First-principles data

Task: estimate the r²SCAN result for InAl₂Cl₇ in No. 5.
Answer: bulk modulus B0 6 GPa

Task: estimate the r²SCAN+rVV10 result for Ba₅Ti₃O₁₀(O₂) in No. 8.
Answer: atomic volume 14.4 Å3/atom

Task: estimate the r²SCAN+rVV10 result for AgIn2GaTe3Se2 in P1.
Answer: atomic volume 30.4 Å3/atom

Q: What does r²SCAN give for the (101̄4) surface of CaFeO₂ in No. 166?
A: The specific surface energy is 0.77 J/m^2.

Q: What does r²SCAN give for YMg₂Pd₃ in No. 65?
A: The shear modulus is 32 GPa and the Young's modulus E is 87 GPa.

Task: estimate the r²SCAN result for KSbO₃ in No. 221.
Answer: magnetic moment per atom 0.00 μB/atom

Q: What does r²SCAN give for TaWC₂ in No. 194?
A: The shear modulus is 170 GPa and the Young's modulus E is 440 GPa.

Q: What does HSEsol give for Na₂₀Ag₄PbGe₇Se₂₈ in No. 1?
A: The calculated bandgap is 1.72 eV.

Task: estimate the r²SCAN result for Mn₅Si in No. 12.
Answer: atomic volume 12.5 Å3/atom

Q: What does r²SCAN+rVV10 give for ZnNiP₂S₆ in No. 9?
A: The spin-spiral energy gain over the lowest collinear state is 0.0 meV per magnetic atom, the turn angle per unit length of the magnetic spiral is 0 ° per nm, the spin-spiral turn angle between the closest neighbors that turn, measured from collinear alignment is 0.00 deg and the proportion of the spin-twist energy penalty cancelled by competing interactions is 45 %.

Task: estimate the r²SCAN result for Hf₃₅TlSn₃GeC₂₈Sb₁₀ in No. 143.
Answer: shear modulus 52 GPa and Young's modulus E 127 GPa

Q: What does r²SCAN give for Sr6YPd17 in R3m?
A: The D_calc is 8.56 g/cm^3, the E_hull (compound itself excluded from the hull) is 32 meV per atom, the cohesive energy of the solid is 4.15 eV per atom and the DOS at the Fermi level is 0.46 per eV per atom.

Task: estimate the r²SCAN result for TlMg₇RhSn₁₅O₄₀ in No. 6.
Answer: shear modulus 62 GPa and Young's modulus E 165 GPa

Q: What does r²SCAN+rVV10 give for KPtGaSe4 in Pnma?
A: The atomic volume is 27.3 Å3/atom.

Task: estimate the HSE result for Ti₆TaV₇S₂₆ in No. 147.
Answer: calculated minimum direct band gap 0.80 eV

Task: estimate the r²SCAN result for Gd₂CrSiO₈ in No. 119.
Answer: formation energy from the elements -3.02 eV per atom

Task: estimate the r²SCAN result for Li₃Ti₃V₅Co₈Ge₈ in No. 160.
Answer: E_hull (compound itself excluded from the hull) 11 meV per atom

Q: What does r²SCAN give for La3Ir3O11 in Pn-3?
A: The D_calc is 9.06 g/cm^3, the E_hull (compound itself excluded from the hull) is -14 meV per atom, the cohesive energy of the solid is 5.99 eV per atom and the DOS at the Fermi level is 0.24 per eV per atom.

Q: What does r²SCAN give for Zn₄Al₂SbAsSe₄ in No. 5?
A: The atomic volume is 23.9 Å3/atom.

Task: estimate the r²SCAN+rVV10 result for Na2Tb3Mg2Zr2B8 in P-3m1.
Answer: formation energy from the elements -0.59 eV per atom

Task: estimate the r²SCAN result for the (100) surface of Y₂CO in No. 141 (remark: on (100), with the saddle 0.34 eV below the gas).
Answer: DFT-r2SCAN reaction barrier for NH₃ dissociation starting from the free molecule and clean surface 0.00 eV

Task: estimate the r²SCAN result for VFeCuB₆ in No. 194.
Answer: formation energy from the elements -0.10 eV per atom

Q: What does r²SCAN+rVV10 give for Bi4Mg3Te9 in C2/m?
A: The atomic volume is 31.8 Å3/atom.

Q: What does r²SCAN give for the (11-1) surface of Cs2SnSe3 in C2/m?
A: The VBM depth below vacuum is 4.61 eV.